DFT results

MnPrGe (space group #129) / r²SCAN / interband part of Im ε(ω) at a photon energy of 3 eV: 14 / interband part of Im ε(ω) at a photon energy of 5 eV: 12
BaPdBi3 (space group Pmn21) / r²SCAN+rVV10 / interband part of Im ε(ω) at a photon energy of 3 eV: 11 / interband part of Im ε(ω) at a photon energy of 5 eV: 6.5
AlSc4C2Sb (space group #187) / r²SCAN / interband part of Im ε(ω) at a photon energy of 0.5 eV: 14 / interband part of Im ε(ω) at a photon energy of 0.75 eV: 34 / interband part of Im ε(ω) at a photon energy of 1 eV: 28 / interband part of Im ε(ω) at a photon energy of 1.25 eV: 17 / interband part of Im ε(ω) at a photon energy of 1.5 eV: 16 / interband part of Im ε(ω) at a photon energy of 2 eV: 13
TiHfCSe (space group #187) / r²SCAN / interband part of Im ε(ω) at a photon energy of 0.5 eV: 47 / interband part of Im ε(ω) at a photon energy of 0.75 eV: 40 / interband part of Im ε(ω) at a photon energy of 1 eV: 36 / interband part of Im ε(ω) at a photon energy of 1.25 eV: 26 / interband part of Im ε(ω) at a photon energy of 1.5 eV: 20 / interband part of Im ε(ω) at a photon energy of 2 eV: 9.7
ZnIr2Si (space group #63) / r²SCAN / interband part of Im ε(ω) at a photon energy of 3 eV: 11 / interband part of Im ε(ω) at a photon energy of 5 eV: 9.3
BiBa4As2 (space group #122) / r²SCAN+rVV10 / interband part of Im ε(ω) at a photon energy of 0.5 eV: 18 / interband part of Im ε(ω) at a photon energy of 0.75 eV: 11 / interband part of Im ε(ω) at a photon energy of 1 eV: 4.6 / interband part of Im ε(ω) at a photon energy of 1.25 eV: 1.3 / interband part of Im ε(ω) at a photon energy of 1.5 eV: 0.70 / interband part of Im ε(ω) at a photon energy of 2 eV: 3.6
InAu6Ag (space group #38) / r²SCAN / interband part of Im ε(ω) at a photon energy of 0.5 eV: 106 / interband part of Im ε(ω) at a photon energy of 0.75 eV: 33 / interband part of Im ε(ω) at a photon energy of 1 eV: 15 / interband part of Im ε(ω) at a photon energy of 1.25 eV: 7.6 / interband part of Im ε(ω) at a photon energy of 1.5 eV: 5.6 / interband part of Im ε(ω) at a photon energy of 2 eV: 6.9
Au2MgY (space group #225) / r²SCAN / interband part of Im ε(ω) at a photon energy of 0.5 eV: 70 / interband part of Im ε(ω) at a photon energy of 0.75 eV: 42 / interband part of Im ε(ω) at a photon energy of 1 eV: 17 / interband part of Im ε(ω) at a photon energy of 1.25 eV: 8.5 / interband part of Im ε(ω) at a photon energy of 1.5 eV: 6.3 / interband part of Im ε(ω) at a photon energy of 2 eV: 4.7
GaPtRuMg (space group #47) / r²SCAN / interband part of Im ε(ω) at a photon energy of 3 eV: 13 / interband part of Im ε(ω) at a photon energy of 5 eV: 6.7
Sc8Ge3Se4S (space group R-3m) / r²SCAN / interband part of Im ε(ω) at a photon energy of 0.5 eV: 5.3 / interband part of Im ε(ω) at a photon energy of 0.75 eV: 5.1 / interband part of Im ε(ω) at a photon energy of 1 eV: 7.7 / interband part of Im ε(ω) at a photon energy of 1.25 eV: 9.8 / interband part of Im ε(ω) at a photon energy of 1.5 eV: 11 / interband part of Im ε(ω) at a photon energy of 2 eV: 13
TaNiPtZn (space group F-43m) / r²SCAN / interband part of Im ε(ω) at a photon energy of 0.5 eV: 45 / interband part of Im ε(ω) at a photon energy of 0.75 eV: 59 / interband part of Im ε(ω) at a photon energy of 1 eV: 27 / interband part of Im ε(ω) at a photon energy of 1.25 eV: 14 / interband part of Im ε(ω) at a photon energy of 1.5 eV: 12 / interband part of Im ε(ω) at a photon energy of 2 eV: 24
GdPo (gadolinium polonide) (space group #187) / r²SCAN+rVV10 / interband part of Im ε(ω) at a photon energy of 0.5 eV: 2.7 / interband part of Im ε(ω) at a photon energy of 0.75 eV: 4.4 / interband part of Im ε(ω) at a photon energy of 1 eV: 7.1 / interband part of Im ε(ω) at a photon energy of 1.25 eV: 7.9 / interband part of Im ε(ω) at a photon energy of 1.5 eV: 9.3 / interband part of Im ε(ω) at a photon energy of 2 eV: 7.4
Ir2SrSi2 (space group #129) / r²SCAN / interband part of Im ε(ω) at a photon energy of 3 eV: 11 / interband part of Im ε(ω) at a photon energy of 5 eV: 5.3
LaMg16Al12 (space group I-43m) / r²SCAN / interband part of Im ε(ω) at a photon energy of 3 eV: 9.6 / interband part of Im ε(ω) at a photon energy of 5 eV: 1.9
Cu3Au-type InPt3 / r²SCAN / interband part of Im ε(ω) at a photon energy of 3 eV: 14 / interband part of Im ε(ω) at a photon energy of 5 eV: 7.2
AlCu4Lu (space group #65) / r²SCAN / interband part of Im ε(ω) at a photon energy of 3 eV: 7.4 / interband part of Im ε(ω) at a photon energy of 5 eV: 7.1